Simulation summary

r2SCAN+rVV10 predicts that P1 S2 Sb1 Zr1 in R3m, rhombohedral has a magnetic moment of 0.00 Bohr magnetons per atom.